First-principles data

[PET-OMat-S (machine-learned potential)] Fe(111) surface (Fm3̄m, No. 225), film 7.9 angstroms in thickness: surface energy per unit area = 2.5 J m-2; vs measured: Fe (phase not stated): mean surface energy 2 J/m² (solid, at elevated temperature)